Calculated properties

According to PBE0-1/3, rhombohedral Al2PSb (R3m, no. 160) has a theoretical Eg (direct) of 2.439 eV.
At the DFT (LDA) level, trigonal MgTiTeO6 (P312, no. 149) shows a theoretical Eg (direct) of 2.382 eV.
At the DFT-HSE06 level, Al2Ag2Se3S (Cm) (at 2 GPa) shows a theoretical Eg (direct) of 2.132 eV.
At the DFT-r2SCAN level, tetragonal InScAl2Sb4 (I-4, no. 82) shows a theoretical Eg (direct) of 1.314 eV.
At the r2SCAN0 level, Ga2PSb (Pmc21) shows a theoretical Eg (direct) of 1.707 eV.
At the DFT-r2SCAN level, Au2Bi2O2SSe (P4mm) (on the lattice of Ag2Bi2O2SSe) shows a theoretical Eg (direct) of 0.632 eV.
According to DFT-HSE06, monoclinic AlBN2 (Cm, no. 8) has a theoretical Eg (direct) of 4.805 eV.
According to DFT-r2SCAN, tetragonal TaNbCo2Si2 (P-4m2, no. 115) (+0.75% (001) biaxial strain) has a theoretical Eg (direct) of 1.548 eV.